Computed values

Q: What does rev-vdW-DF2 give for the reaction cyclo[CH(SiI)CHCHCHCH]* → (Cp)* + SiI* on Si-terminated NiSi2(111)?
A: The Si-C distance in the transition state (breaking bond) is 2.39 Å, the magnitude of the transition state's imaginary frequency (rigid slab) is 58 cm-1, the net Bader charge on the adsorbate in the transition state is -0.47 e and the zero-point correction to the forward barrier is -0.03 eV.

Task: estimate the rev-vdW-DF2 result for dissociation of cyclic CH(SiI2)CHCHCHCH* into (Cp)* + SiI2* on Ni/Si-terminated NiSi(111).
Answer: Si-C distance in the transition state (breaking bond) 2.38 Å, magnitude of the transition state's imaginary frequency (rigid slab) 114 cm-1, net Bader charge on the adsorbate in the transition state -1.51 e and zero-point correction to the forward barrier -0.03 eV

Task: estimate the rev-vdW-DF2 result for the elementary step cyclo-CH(SiI2)CHCHCHCH* → (Cp)* + SiI2* on the Si termination of MnP-type RhSi(011) (lattice parameters b < a < c).
Answer: Si-C distance in the transition state (breaking bond) 2.28 Å, magnitude of the transition state's imaginary frequency (rigid slab) 180 cm-1, net Bader charge on the adsorbate in the transition state -0.79 e and zero-point correction to the forward barrier -0.06 eV

Task: estimate the rev-vdW-DF2 result for the surface reaction cyclo[CH(SiH2)CHCHCHCH](ads) → Cp(ads) + SiH2(ads) on Si-terminated TiSi(210) (b < c < a setting) (remark: the saddle is mainly another motion than the bond's breaking).
Answer: Si-C distance in the transition state (breaking bond) 2.09 Å, magnitude of the transition state's imaginary frequency (rigid slab) 66 cm-1, net Bader charge on the adsorbate in the transition state -0.62 e and zero-point correction to the forward barrier -0.02 eV

Q: What does rev-vdW-DF2 give for the reaction Si(CH3)3(N(CH3)2)* → Si(CH3)2(N(CH3)2)* + CH3* on Mo(110)?
A: The Si-C distance in the transition state (breaking bond) is 1.98 Å, the magnitude of the transition state's imaginary frequency (rigid slab) is 104 cm-1, the net Bader charge on the adsorbate in the transition state is -0.40 e and the zero-point correction to the forward barrier is -0.05 eV.

Task: estimate the rev-vdW-DF2 result for the loss of SiI3 from adsorbed cyclo[CH(SiI3)CHCHCHCH] to give Cp(ads) and SiI3(ads) on C49-TiSi2(021) terminated by silicon (cell setting a < c < b).
Answer: Si-C distance in the transition state (breaking bond) 2.38 Å, magnitude of the transition state's imaginary frequency (rigid slab) 61 cm-1, net Bader charge on the adsorbate in the transition state -0.91 e and zero-point correction to the forward barrier -0.06 eV

Q: What does rev-vdW-DF2 give for the reaction SiH(CH3)2* → SiHCH3* + CH3* on Ru(0001)?
A: The Si-C distance in the transition state (breaking bond) is 2.31 Å, the magnitude of the transition state's imaginary frequency (rigid slab) is 187 cm-1, the net Bader charge on the adsorbate in the transition state is 0.23 e and the zero-point correction to the forward barrier is -0.02 eV.

Q: What does rev-vdW-DF2 give for cyclo[CH(SiI)CHCHCHCH]* → C5H5* + SiI* on the Si-terminated PtSi(011) surface (b < a < c)?
A: The Si-C distance in the transition state (breaking bond) is 3.29 Å, the magnitude of the transition state's imaginary frequency (rigid slab) is 61 cm-1, the net Bader charge on the adsorbate in the transition state is -0.24 e and the zero-point correction to the forward barrier is -0.04 eV.